Q: What does r2SCAN+rVV10 give for monolayer H-MoTe2 on a polar monolayer of CuInP2S6 (√3×√3 on 1×1 cells, rotated by 30°, the polar layer strained to fit, the polar layer's dipole away from H-MoTe2, which lies on its side without the Cu) (remark: not checked against measurements)?
A: The valence band edge of H-MoTe2 relative to the vacuum below the polar layer is -4.611 eV, the conduction band offset (H-MoTe2's edge minus the polar layer's) is 0.578 eV and the conduction band edge of H-MoTe2 relative to the vacuum below the polar layer is -3.419 eV.